{"formula": "Sn₃SiGe₄", "sg": "P4̄3m", "case": "(001)-plane biaxial strain: -0.8%", "xc": "r²SCAN", "density of states within about 0.2 eV of the Fermi level [states/eV per atom]": 0.013}
{"formula": "ZrTaC₂", "sg": "P4/mmm", "xc": "PBE", "density of states within about 0.2 eV of the Fermi level [states/eV per atom]": 0.288, "mean Fermi velocity [10⁵ m/s]": 7.484}
{"formula": "TiSeTe", "sg": "P6̄m2", "case": "at the lattice parameters of MoSeTe", "xc": "r²SCAN", "density of states within about 0.2 eV of the Fermi level [states/eV per atom]": 0.630}
{"formula": "SnPb₃", "sg": "P4̄m2", "case": "at the lattice parameters of GePb₃", "xc": "PBE", "density of states within about 0.2 eV of the Fermi level [states/eV per atom]": 0.220}
{"formula": "alpha-MnS", "sg": "Fm-3m", "xc": "PBE", "remark": "not the ground state", "density of states within about 0.2 eV of the Fermi level [states/eV per atom]": 0.532, "mean Fermi velocity [10⁵ m/s]": 5.587, "spin polarisation near the Fermi level [%]": -8.33, "shear modulus (Hill average) [GPa]": 40.12, "Young's modulus (Hill average) [GPa]": 96.51, "elastic constant C11 [GPa]": 114.0, "observed": "C11 = 143 GPa (NaCl structure)"}
{"formula": "AuAlO2", "sg": "P3m1", "xc": "r²SCAN", "remark": "doubtful", "density of states within about 0.2 eV of the Fermi level [states/eV per atom]": 0.470}
{"formula": "Fe₄CoPtNi₄", "sg": "Pm", "case": "+4.5% (001) biaxial strain, out-of-plane dimension fixed", "xc": "PBE", "density of states within about 0.2 eV of the Fermi level [states/eV per atom]": 0.956, "spin polarisation near the Fermi level [%]": -62.27, "largest spin moment on one atom [μB]": 2.921, "mean in-plane stress, positive in tension [GPa]": 15.78}
{"formula": "TiNiGe₂", "sg": "Pmn2₁", "xc": "PBE", "density of states within about 0.2 eV of the Fermi level [states/eV per atom]": 0.485}
{"formula": "W₂MoGeSi₅", "sg": "Cm", "case": "+3% (100) biaxial strain, out-of-plane dimension fixed", "xc": "r2SCAN+rVV10", "density of states within about 0.2 eV of the Fermi level [states/eV per atom]": 0.092}
{"formula": "TiTaTe4", "sg": "P-3m1", "xc": "LDA", "density of states within about 0.2 eV of the Fermi level [states/eV per atom]": 0.589}
{"formula": "CuSe (copper(II) selenide)", "sg": "F4̄3m", "xc": "PBE", "density of states within about 0.2 eV of the Fermi level [states/eV per atom]": 0.785, "mean Fermi velocity [10⁵ m/s]": 5.406}
{"formula": "Sr₂HfRuO₆", "sg": "C2/m", "xc": "PBEsol", "density of states within about 0.2 eV of the Fermi level [states/eV per atom]": 0.267, "spin polarisation near the Fermi level [%]": -95.36, "largest spin moment on one atom [μB]": 1.059}
{"formula": "MgIr₂Ge", "sg": "Fm3̄m", "xc": "r²SCAN", "density of states within about 0.2 eV of the Fermi level [states/eV per atom]": 0.342, "mean Fermi velocity [10⁵ m/s]": 3.183}
{"formula": "Hf₄Si₃Ge", "sg": "P2/m", "xc": "r²SCAN", "density of states within about 0.2 eV of the Fermi level [states/eV per atom]": 0.406}
{"formula": "CoVO₄", "sg": "Cmmm", "xc": "LDA", "density of states within about 0.2 eV of the Fermi level [states/eV per atom]": 0.544}
{"formula": "Zr₂Fe₄SnC", "sg": "P4/mmm", "xc": "PBE", "remark": "doubtful", "density of states within about 0.2 eV of the Fermi level [states/eV per atom]": 0.263}
{"formula": "Ta₃MoO₆", "sg": "R3", "xc": "SCAN", "density of states within about 0.2 eV of the Fermi level [states/eV per atom]": 0.540}
{"formula": "Mn₂STe", "sg": "R3̄m", "xc": "PBEsol", "remark": "doubtful", "density of states within about 0.2 eV of the Fermi level [states/eV per atom]": 0.254}
{"formula": "PbSiGe2", "sg": "R3m", "xc": "LAK", "density of states within about 0.2 eV of the Fermi level [states/eV per atom]": 0.089}
{"formula": "TiVSi2", "sg": "Pmmm", "xc": "r²SCAN", "density of states within about 0.2 eV of the Fermi level [states/eV per atom]": 0.643, "mean Fermi velocity [10⁵ m/s]": 3.976, "shear modulus (Hill average) [GPa]": 64.96, "Young's modulus (Hill average) [GPa]": 171.1, "Poisson's ratio (Hill average)": 0.317, "longitudinal speed of sound in a polycrystal [km/s]": 7.146}
{"formula": "NbSiC2", "sg": "P63mc", "xc": "rev-vdW-DF2", "density of states within about 0.2 eV of the Fermi level [states/eV per atom]": 0.453}
{"formula": "Zr₂SSeTe₂", "sg": "P3m1", "xc": "optB88-vdW", "density of states within about 0.2 eV of the Fermi level [states/eV per atom]": 0.175}
{"formula": "HfZrTi₂N₄", "sg": "Pmmm", "case": "(100)-plane biaxial strain: +2.4%", "xc": "PW91", "density of states within about 0.2 eV of the Fermi level [states/eV per atom]": 0.418}
{"formula": "CoPd₃GeSi₃", "sg": "Pm", "case": "under 2 GPa pressure", "xc": "PBE", "density of states within about 0.2 eV of the Fermi level [states/eV per atom]": 0.295}